Calculated properties

[r2SCAN] orthorhombic Mn (#63): plasma energy ħω_p = 2.60 eV, Fermi-surface rms average of vF = 2.62 ×10⁵ m/s, product of resistivity and mean free path = 21.2 ×10⁻¹⁶ Ω m², minimum unscreened plasma frequency = 1.44 eV, max. plasma freq. = 3.59 eV, best-axis ρλ = 12.3 ×10⁻¹⁶ Ω m²
[r2SCAN] tetragonal Ag₄Au₄In (#139): plasma energy ħω_p = 7.48 eV, Fermi-surface rms average of vF = 11.8 ×10⁵ m/s, product of resistivity and mean free path = 10.7 ×10⁻¹⁶ Ω m², minimum unscreened plasma frequency = 7.46 eV, max. plasma freq. = 7.51 eV, best-axis ρλ = 10.6 ×10⁻¹⁶ Ω m²